LDA predicts that GePb₄C₅ [R3m, No. 160] has a density of states within about 0.2 eV of the Fermi energy of 0.211 states/eV per atom.